crystal & symmetry & functional & remark & result \\
\hline
intermetallic La$_2$Bi & I4/mmm & DFT (PBEsol) & without LO-TO splitting & highest zone-center phonon 117 cm-1 \\
Cu1 I2 Li4 N1 & Immm & DFT (r2SCAN) & - & volume 20 Å³/atom \\
MgCdSnS$_3$ (magnesium cadmium tin sulfide) & Cm & DFT (PBEsol) & doubtful & mean electronic relative permittivity 11.17; long-wavelength refractive index (mean over directions) 3.343 \\
Nb4CN3 & Amm2 & DFT (r2SCAN) & - & lattice constant a 2.978 Å; lattice constant b 5.729 Å; lattice constant c 10.31 Å; density 8.031 g/cm³; mean distance to the nearest neighbour 2.229 Å \\